First-principles data

Task: estimate the PBE0-D3(BJ)//ωB97X-D3(BJ) result for the Br⁻ + MoBr<sub>2</sub>⁺ ion-pair channel of gas-phase MoBr<sub>3</sub> under electron impact (remark: not checked against measurements).
Answer: thermodynamic energy threshold E<sub>thr</sub> at 0 K 8.49 eV

Q: What does harmonic transition-state theory on optB88-vdW//rev-vdW-DF2 give for the reaction Ni(CH3C(O)CHC(CH2)O)(acac)* → Ni(acac)* + CH3C(O)CHC(CH2)O* on Si-terminated NiSi2(111) (acac: acetylacetonate) (remark: the same calculation in rev-vdW-DF2 missed its lab check on barriers; the barrier may be too low, as DFT didn't follow the whole path; the barrier may be far too high, as the path may not begin at the reactant's lowest pose)?
A: The log10 k<sub>fwd</sub> (s⁻¹) at 200 °C is 6.0, the log10 k<sub>fwd</sub> (s⁻¹) at 300 °C is 7.4, the log10 k<sub>fwd</sub> (s⁻¹) at 400 °C is 8.3 and the log10 of the backward rate constant in site⁻¹ s⁻¹ at 300 °C and unit coverages is 1.7.

Task: estimate the r2SCAN with HSE06 band edges result for B on O's site in HfSiO4 (I41/amd) (with the pure elements as reservoirs) (remark: not checked against measurements).
Answer: energy of defect formation with the Fermi level at the gap centre 8.75 eV and defect charge state q (E<sub>F</sub> at midgap) 2 e

Q: What does HSE06 + Boltzmann transport with a constant mean free path give for MgIn (P4/mmm) (r2SCAN structure) (remark: not checked against measurements)?
A: The Δρ<sub>⊥</sub>/ρ<sub>0</sub> (orbital, averaged over three axes, Bλ = 100 T·nm) is 1.2 %, the Δρ<sub>⊥</sub>/ρ<sub>0</sub> (orbital, averaged over three axes, Bλ = 1000 T·nm) is 24 %, the longitudinal orbital MR (three-axis average, field × mean free path = 100 T nm) is 0.39 % and the longitudinal orbital MR (three-axis average, field × mean free path = 1000 T nm) is 5.7 %.